{"compound": "bixbyite indium oxide", "space_group": "Ia-3, no. 206", "system": "Sr(In) center (site 2 of 2), 1 in 16", "method": "r2SCAN", "net magnetic moment of the simulation cell (spin only) [μB]": 1, "largest local spin magnetic moment μ_spin [μB]": 0.089}
{"compound": "calcium molybdenum oxide Ca3MoO6", "space_group": "R-3, no. 148", "system": "Ta(Mo) center (site 2 of 2), 1 in 4", "method": "vdW-DF2", "net magnetic moment of the simulation cell (spin only) [μB]": 0.999, "largest local spin magnetic moment μ_spin [μB]": 0.110}
{"compound": "CsAsH2", "space_group": "Cm, no. 8", "system": "V(Cs)^0 center, 48-atom cell", "method": "HLE17", "net magnetic moment of the simulation cell (spin only) [μB]": 1, "largest local spin magnetic moment μ_spin [μB]": 0.069}
{"compound": "BaBi2Al2O7", "space_group": "R32", "system": "Cd substituting for Al, 25% Cd", "method": "LMBJ", "net magnetic moment of the simulation cell (spin only) [μB]": 1, "largest local spin magnetic moment μ_spin [μB]": 0.434}